Computed values

vitreous Y2Si2O7, reaction Y-O + H2O → Y-OH + H-O of one molecule with one Y-O bond, at one 2.19 Å bond picked as typical, with the attacked Y bonded to 7 O, and the leaving O to 1 Si and 2 Y at angles of 108° and 141° to the bond, with the molecule beside it, before it reacts; r²SCAN+rVV10 (remark: a learned potential made the glass; other bonds change too); d(Y–O) between the attacked and leaving atoms 2.20 Å; interatomic distance from the attacked Y center to the O of the reacting molecule 2.49 Å; distance between the O of the molecule and the transferred H 1.05 Å; r(leaving O···transferred H) 2.41 Å